DFT results

We ran DFT-PBE on a (010)-oriented surface of Ba6GeI4Si [Fdd2, orthorhombic] (10.7 Å film) and found that its ionisation energy is 2.6 eV.
We ran PBE+D3(BJ) on a freestanding sheet of SSeSn [Pmn21, orthorhombic] (1 layer) and found that its ionisation energy is 6.1 eV.